diamond cubic Si (Fd-3m), interstitial Sc, charge +2, spin 1/2, about C3v symmetry, nucleus: Si with 4 Si at 2.33 to 2.48 Å and 1 Sc at 2.49 Å, 2.49 Å from the atom with the most spin by DFT-HSE06 (remark: the isotropic part lacks core polarization) → ²⁹Si HFC A$_{xx}$ (principal value of smallest magnitude) -53.5 MHz, intermediate-magnitude principal value of the ²⁹Si hyperfine tensor -53.5 MHz, largest-magnitude principal value of the ²⁹Si hyperfine tensor -64.8 MHz